Calculated properties

When LuHfN2 (space group #166) is calculated with r²SCAN, the density is 12.90 g/cm³, the energy above competing phases is -15 meV/atom, the cohesive energy is 7.09 eV/atom and the states at Fermi level is 0.21 per eV per atom.
We ran r2SCAN+D4 on CdBrCl (space group #160) and found that its net moment is 0.00 μB/atom.